[r2SCAN+rVV10] organosilicate glass (SiCOH) with CH3/Si = 2/3 (Si27C18O45H54 model), one CH4 molecule, static structure, most stable location in one simulation box, center-to-nearest-atom distance in undisturbed glass: 2.58 Å, shortest H···H contact: 2.34 Å (remark: the glass is a bond-switching model): highest harmonic frequency of the guest (host atoms fixed) = 3150 cm^-1, 2nd highest harmonic frequency from the guest-only partial Hessian = 3140 cm^-1, 3rd highest harmonic vibrational wavenumber of the guest in the rigid glass = 3130 cm^-1, 4th highest harmonic frequency from the guest-only partial Hessian = 3010 cm^-1, 5th highest harmonic frequency from the guest-only partial Hessian = 1550 cm^-1, 6th highest harmonic frequency from the guest-only partial Hessian = 1540 cm^-1
[r2SCAN+rVV10] borophosphosilicate glass (Si28B6P4O75, B:P:Si = 3:2:14), one H2O molecule, transition state at the bottleneck of one simulation cell, in a ring of 6 Si, 3 B, 1 P and 10 O atoms, centered 1.98 Å from the nearest atom of the unperturbed glass, shortest contact H–O 1.77 Å (remark: the glass is a bond-switching model): 7th highest harmonic frequency from the guest-only partial Hessian = 300 cm^-1, 8th highest harmonic frequency from the guest-only partial Hessian = 150 cm^-1